| crystal | symmetry | functional | magnetic moment per atom [μ_B/atom] |
|---|---|---|---|
| VRe4B3 | I4/mcm | DFT-r2SCAN | 0.00 |
| KBaAl4Si4 | P4/mmm, No. 123 | DFT-r2SCAN | 0.00 |
| infinite-layer SrFeO2 | P4/mmm | DFT-HSE06 | 0.00 |
| FeVF6 | R-3, No. 148 | r2SCAN+U | 0.38 |